DFT results

Formula, Space group, System, Method, Remark, Result
Rb2SiOS2, C2/m, -, HSE, -, calculated band-gap energy 4.58 eV
TiRb2Se2S, P-1, -, r2SCAN+rVV10 shifted to the HSE06 gap, -, "calculated offset of the absorption onset above the band gap 0.10 eV; E_onset (direct absorption, α = 10/μm) 3.12 eV; linear absorption coefficient (direct transitions, 589 nm) 0.00 per μm; limiting efficiency of a 0.5-micrometre-thick solar cell based on the direct absorption spectrum 14.8 %"
C10H15Br2N3Zn, P-1, -, r2SCAN+rVV10, -, nearest-neighbour N–H distance 1.02 angstrom; nearest-neighbour H–C distance 1.08 angstrom; nearest-neighbour N–C distance 1.27 angstrom; nearest-neighbour N–Zn distance 2.07 angstrom; nearest-neighbour Zn–Br distance 2.41 angstrom
AlPtTeO6, P42nm, -, HSE, -, calculated band-gap energy 0.00 eV
Sn2GaCa, P4/mmm, -, r²SCAN, -, Ga 4s orbital occupancy per atom 1.6; band center ε_4s − E_F of occupied Ga states -5.20 eV; Ga 4p orbital occupancy per atom 2.0; band center ε_4p − E_F of occupied Ga states -2.95 eV; Sn 5s orbital occupancy per atom 1.6; band center ε_5s − E_F of occupied Sn states -6.96 eV
Ba2Ir3CuSb4, P-4m2, 121Sb Mössbauer spectrum, r²SCAN, -, average Mössbauer isomer shift (IS) referenced to InSb 1.42 mm/s
Sn2Al2Sr3, Immm, -, r²SCAN, -, optical absorption per unit volume of a small spherical particle in water between 400 and 700 nm 12 μm²/μm³; optical absorption per unit volume of a small spherical particle in water between 700 and 1350 nm 3.6 μm²/μm³
WCdF6, C2/m, -, r2SCAN+U+rVV10, -, atomic volume 13.9 Å3/atom
BaSr2Zn4, Immm, -, r²SCAN, -, "ε″ (interband, 0.5 eV) 68; ε″ (interband, 0.75 eV) 60; ε″ (interband, 1 eV) 35; ε″ (interband, 1.25 eV) 22; ε″ (interband, 1.5 eV) 17; ε″ (interband, 2 eV) 7.6"
Cu3Sr2As4, P-4m2, -, r²SCAN, -, atomic volume 20.2 Å3/atom
Eu5Ru2O12, C2/m, -, r²SCAN, -, density-of-states mass of conduction electrons 19 mₑ; effective DOS N_c (T = 300 K) 2.1e+21 cm⁻³; energy separation to the next conduction band of the same spin 0.00 eV; hole eff. mass 4.2 mₑ; density-of-states mass m_d* for holes 6.4 mₑ; effective valence band density of states (300 K) 4.1e+20 cm⁻³
Na6Si2Se7, C2/c, -, r2SCAN + spin-orbit coupling, -, hole-band spin splitting 0.00 meV; valence-band spin-splitting coefficient α 0.00 eV Å; SOC-induced conduction-band spin splitting 0.00 meV; conduction band spin splitting parameter α_c 0.00 eV Å
C20H10F4I2N4, P-1, -, r2SCAN+rVV10, -, mean C Bader volume 9.6 Å3; mean H Bader volume 6.6 Å3; mean N Bader volume 15.5 Å3; mean I Bader volume 42.7 Å3; mean F Bader volume 14.9 Å3
Pd15Y4Ca, P4/mmm, -, r²SCAN, -, EFG tensor eigenvalue V_zz for Ca 0.05 ×10²¹ V/m²; asymmetry parameter η of the Ca EFG tensor 0.00; modulus of the calcium nuclear quadrupole coupling e²Qq/h 0.052 MHz; highest-frequency Ca NQR line 0.011 MHz
Zn4AuAg3Sr2, P-4m2, -, r²SCAN, -, EFG tensor eigenvalue V_zz for Sr 0.40 ×10²¹ V/m²; asymmetry parameter η of the Sr EFG tensor 0.90; modulus of the strontium nuclear quadrupole coupling e²Qq/h 2.95 MHz; highest-frequency Sr NQR line 0.457 MHz
Pd6NaSi4, P-6m2, -, r²SCAN, -, atomic volume 15.1 Å3/atom
PdGa4Al, I4/mcm, -, r²SCAN, -, compression modulus 94 GPa
Cu2ZrP2, Cmcm, -, r²SCAN, -, nearest-neighbour Cu–P distance 2.37 angstrom; NN P–P separation 2.53 angstrom; nearest-neighbour Zr–P distance 2.72 angstrom
PtSc6P2S3, C2/m, -, r²SCAN, -, Sc 3d orbital occupancy per atom 1.9; band center ε_3d − E_F of occupied Sc states -3.19 eV; Pt 5d orbital occupancy per atom 9.0; band center ε_5d − E_F of occupied Pt states -3.75 eV; P 3p orbital occupancy per atom 4.1; band center ε_3p − E_F of occupied P states -3.36 eV
Co2PdPt9, P4/mmm, -, r²SCAN, -, Co magnetic moment 2.31 μ_B; Pd magnetic moment 0.12 μ_B
Ni2Cu3Al3, P-62m, -, r²SCAN, -, perceptual lightness L* 81; colour parameter a* 1; color parameter b* 2; chroma in the CIE L*a*b* colour space 3
Hf3O3N2, Cm, -, r²SCAN, -, CBM effective mass 1.20 mₑ
NpCsBS4, P21/m, -, r²SCAN, -, density-of-states mass of conduction electrons 6.4 mₑ; effective DOS N_c (T = 300 K) 4.1e+20 cm⁻³; energy separation to the next conduction band of the same spin 0.00 eV; ΔE from CBM to opposite-spin CBM 0.83 eV; hole eff. mass 2.3 mₑ; density-of-states mass m_d* for holes 4.4 mₑ
BiTlRb2, P21/m, -, r2SCAN+rVV10 shifted to the HSE06 gap, -, "index of refraction at 589 nm for light polarized 41° from the c-axis 1.76; n (λ = 589 nm, E at 21° to a) 3.34; refractive index along the b axis at 589 nm 3.93"
TaP4S4Cl5, P-1, -, HSE, -, calculated direct band gap 2.54 eV; calculated band gap in the presence of spin-orbit coupling 2.47 eV; calculated minimum direct band gap with spin-orbit coupling 2.47 eV
Pd2Sc3Ge4, C2/m, -, r²SCAN, -, elastic stiffness constant C44 48.0 GPa; elastic stiffness constant C55 50.1 GPa; elastic stiffness constant C66 74.6 GPa; elastic stiffness constant C15 -7.3 GPa; elastic stiffness constant C25 -0.8 GPa; elastic stiffness constant C35 -27.6 GPa
GaCu2SmSr2O7, Ima2, -, r²SCAN, 4f levels left out; 4f moments left out, rate of change of the band gap with pressure 2.2 meV/GPa; calculated slope of E_g versus the natural logarithm of volume -0.28 eV; calculated change in the smallest direct energy gap per unit volumetric strain -0.55 eV; volume scaling exponent of the magnetic moment 0.18; bulk modulus of elasticity 126 GPa
CoLaB5O10, P21/c, -, HSE, -, calculated direct band gap 5.10 eV
Al4PdSc5, P4/mmm, -, r²SCAN, -, elastic stiffness constant C11 115 GPa; elastic stiffness constant C12 77.0 GPa; elastic stiffness constant C13 75.2 GPa; elastic stiffness constant C33 109 GPa; elastic stiffness constant C44 76.5 GPa; elastic stiffness constant C66 86.7 GPa
CaYMgIn, F-43m, -, r²SCAN, -, elastic stiffness constant C11 63.1 GPa; elastic stiffness constant C12 33.8 GPa; elastic stiffness constant C44 46.1 GPa
galaxite (Al2MnO4), -, -, r2SCAN+U shifted to the HSE06 gap, -, "E_onset (direct absorption, α = 10/μm) 6.53 eV; linear absorption coefficient (direct transitions, 589 nm) 0.00 per μm; limiting efficiency of a 0.5-micrometre-thick solar cell based on the direct absorption spectrum 0.0 %"
VTaC, P3m1, -, r²SCAN, -, enthalpy of formation -0.58 eV atom⁻¹